Simulation summary

HSE06 ΔSCF on r²SCAN+rVV10 geometries run on clean (100)-oriented MgO surface, W atom (bonded to 4 N, and to O of the surface) of intact adsorbed W(NtBu)2(NMe2)2, surface coverage 0.57 nm⁻² (remark: not checked against measurements; less sure for a transition metal in a compound) finished: core-level W 4f7/2 binding-energy shift (relative to W bonded to 4 N in gaseous W(NtBu)2(NMe2)2) = -0.23 eV